Q: What does HSE06 give for the (100) facet of Ta8Ti in I4/mmm (14.7 Å film)?
A: The near-Fermi-level density of states (DOS, window half-width ≈ 0.2 eV) is 0.915 states/eV per atom.

Q: What does LDA give for a two-dimensional (2D) nanosheet of Sc2S3 (scandium(III) sulfide)?
A: The CBM depth below vacuum is 5.21 eV.

Task: estimate the PET-OMAD-S (machine-learned potential) result for MoTi8Si3C3 in Cm (middle pair).
Answer: binding energy E_b of the defect pair (negative for attraction) -0.008 eV

Q: What does LDA give for an As-for-Se substitution in NpSbSe in P4/nmm (1 in 8)?
A: The near-Fermi-level density of states (DOS, window half-width ≈ 0.4 eV) is 2.138 states/eV per atom, the spin polarisation in the vicinity of the Fermi level is 89.01 %, the total spin moment per cell is 29.59 μ_B and the maximum atom-resolved spin moment is 3.481 μ_B.

Task: estimate the HSE06 result for Pb2Ru2YLaSi2 in P-1.
Answer: near-Fermi-level density of states (DOS, window half-width ≈ 0.4 eV) 0.296 states/eV per atom and mixing enthalpy with respect to P21/m LaRuPbSi and P21/m YRuPbSi 7.892 meV per atom

Task: estimate the PET-OMat-S (machine-learned potential) result for the (100) surface of B19 TiPd in Pmma (6.8 Å film).
Answer: surface energy per unit area 1.62 J m⁻²

Q: What does HSE06 give for a neutral vacant Ir site in AlCoIrTa in R3m (32-atom cell, from the pure elements) (remark: doubtful: it includes the strain energy of another functional's geometry)?
A: The defect formation energy is 5.09 eV.

Task: estimate the r²SCAN+SOC result for CuPdBaSb2 in P4/nmm.
Answer: near-Fermi-level density of states (DOS, window half-width ≈ 0.4 eV) 0.379 states/eV per atom

Task: estimate the r2SCAN result for Ga2Ba3Si4 in C2/m.
Answer: near-Fermi-level density of states (DOS, window half-width ≈ 0.4 eV) 0.402 states/eV per atom

Task: estimate the mBEEF result for a neutral vacant Se site (site 1 of 5) in Sb2SnSe5 in P1 (32-atom cell, from the pure elements) (remark: doubtful: it includes the strain energy of another functional's geometry).
Answer: defect formation energy 1.01 eV

Q: What does PET-OMat-S (machine-learned potential) give for SmRh2Ge2 in I4/mmm?
A: The volume is 18.2 Å^3/atom.

Q: What does LDA give for a Si-for-Ga substitution (site 3 of 4) in AlGa2AsSb2 in Pm (1 in 8)?
A: The calculated occupied-unoccupied gap is 0.000 eV.

Q: What does HISS give for the (100) facet of HgCd2Te3 in Pmn21 (9.2 Å film) (remark: doubtful: it includes the strain energy of another functional's geometry)?
A: The surface energy per unit area is 0.23 J m⁻².

Q: What does r2SCAN give for the (100) facet of GaNiPt in C2/m (12.0 Å film)?
A: The E_vac − E_F is 4.83 eV.

Task: estimate the HSE06 result for B substituting for C in TiSiC2 in P-4m2 (1 in 16).
Answer: calculated max. energy gap near E_F 1.460 eV, calculated occupied-unoccupied gap 1.460 eV, total spin moment per cell 1 μ_B and maximum atom-resolved spin moment 0.316 μ_B

Task: estimate the rev-vdW-DF2 result for a neutral native In interstitial in In8RhSc2 in P4/mmm (33-atom cell, from the pure elements) (remark: doubtful: it includes the strain energy of another functional's geometry).
Answer: defect formation energy 2.12 eV